formula & symmetry & theory & lowest plasmon energy for the most conductive or the average polarisation [eV] \\
\hline
Rh4Cu & R-3m & r²SCAN, for the best-conducting or the mean polarisation & 9.43 \\